Computed values

DFT-HSE06 gives SrCa2NAs (space group P4/mmm) a computed energy band gap of 1.06 eV.
PET-OMAD-S (machine-learned potential) predicts that AuBTi (space group Cmcm) has a lowest ω_opt(Γ) (< 0 if imaginary) of 110.7 cm⁻¹.
r2SCAN+D3(BJ) gives Br6Cs2InNa (space group Fm-3m) a low-frequency dielectric constant of 7.7.
GFN1-xTB (tight binding) predicts that 2H-CSi (space group P6_3mc) ([11-20], [1-100] shear strain component = +3.6%) has a lowest ω_opt(Γ) (< 0 if imaginary) of 232.4 cm⁻¹.
r2SCAN+SOC predicts that GeNb4Sc4Sn3 (space group I4mm) has a N(E) within ~0.4 eV of EF of 0.751 states/eV per atom.
PET-OMAD-S (machine-learned potential) gives LiVPd2 (space group P4/mmm) an elastic tensor component C44 of 72.79 GPa, a ν (Hill average) of 0.251, a vL (polycrystal) of 4.601 km/s, an isotropic aggregate VS of 2.653 km/s and a ΘD (elastic) of 369.1 K.
DFT-r2SCAN gives MgCd3SeTe3 (space group R3m) (+1.2% shear strain between [11-20] and [0001]) a computed minimum direct energy gap of 1.317 eV.
PBEsol+D3(BJ) predicts that anti-K2NiF4-type As2Ca4O has a computed minimum direct energy gap of 1.388 eV.
SevenNet-l3i5 (machine-learned potential) gives AuBiF4 (space group I41/amd) (remark: without LO-TO splitting) a highest optical phonon frequency at Γ of 382 cm⁻¹.
HSE06+BSE predicts that NaS2Sc (space group R3m) (at the lattice parameters of NaAlS2) has a binding energy E_bind of the lowest momentum-direct exciton of 0.299 eV, an E_opt (first bright exciton) of 2.921 eV and a BSE refractive index at 589 nm of 2.924.
PET-OMAD-S+D3(BJ) (machine-learned potential) predicts that CaMgSe2 (space group P4/mmm) has a B0 of 63 GPa.
rev-vdW-DF2 predicts that Mg2Zn3O5 (space group Imm2) has a computed energy band gap of 1.43 eV. In experiments on Zn0.6Mg0.4O (alloy, wurtzite, P63mc), the optical gap is 4.35 eV (film, 298 K, approximate, excitonic absorption edge, barrier layers, optical transmittance).
BEEF-vdW gives AgSc3Si2Zn3 (space group P-62m) a N(E) within ~0.2 eV of EF of 0.292 states/eV per atom.
DFT-HSE06 gives LiPbSb (space group P4/nmm) (remark: doubtful: the k-points may have missed a band edge, or a crossing of bands) a computed energy band gap of 0.47 eV.
SCAN predicts that NbRuTa2 (space group P4/mmm) (biaxial ε∥ = -0.75%, (100) plane) has a volume of 16.3 Å³ per atom.
DFT-r2SCAN gives AlAsGa2In2P4 (space group Cm) a low-frequency dielectric constant of 12.0.
DFT-PBEsol predicts that Ni4SiAs3 (space group P-6m2) has a volume of 13.5 Å³ per atom.
DFT-r2SCAN gives HfK2O6Te (space group Fm-3m) (+2.4% [001] uniaxial strain, lateral dimensions fixed) a mean distance to the closest neighbouring atom of 2.131 Å, a minimum first-shell distance around O of 1.929 Å and a maximum distance from O to its first-shell neighbors of 2.140 Å.
DFT-r2SCAN gives Al3Ta (space group P4/mmm) a cell parameter a of 2.783 Å, a c-axis lattice parameter of 8.479 Å, a crystal density of 6.622 g/cm³ and a mean distance to the closest neighbouring atom of 2.783 Å. Measurements on Al3Ta (I4/mmm) find a density of 7.02 g/cm³ (given as specific gravity).
EV93 predicts that NaRbTe (space group P4/nmm) (remark: doubtful) has a mh* (harmonic average over directions) of 1.199 m0.
PET-OMAD-S (machine-learned potential) predicts that Al4As3N (space group Amm2) has a lowest ω_opt(Γ) (< 0 if imaginary) of 47.82 cm⁻¹.
DFT-HSE06 gives Sc2ZrGaC (space group P4/mmm) a B0 of 122 GPa.
DFT-PBEsol gives Ag2P4Sr (space group I4/mmm) (at the lattice parameters of SrPd2P4) a N(E) within ~0.2 eV of EF of 0.383 states/eV per atom.
MACE-MPA-0 (machine-learned potential) predicts that Ba2ZrHfO6 (space group P4/mmm) has a formation enthalpy of -3.45 eV/atom.